Within HSE06 ΔSCF on r2SCAN geometries, an O atom (neighbours Ga at 1.88 Å (which has 4 O), Zn at 1.99 Å (4 O), Zn at 2.08 Å (5 O), Zn at 2.20 Å (4 O); 2.79 Å from the defect) at an O vacancy (charge 0; the missing O was bonded to 2 In and 2 Zn; nearest metals Zn at 1.4 Å, In at 1.8 Å, Zn at 2.3 Å, In at 3.1 Å and Zn at 3.2 Å) in non-crystalline In–Ga–Zn oxide with [In]:[Ga]:[Zn] = 1:3:2 (remark: not checked against measurements; a learned potential made the glass) is found to have a core-level O 1s binding-energy shift (relative to its element's mean in the defect-free film) of 0.14 eV.

Na on Bi's site in rhombohedral Bi2Se3 [R-3m] was studied in DD-RSH-CAM (remark: this method missed its lab check), where its highest stable charge equals 0.00 e and its lowest stable charge equals -2 e.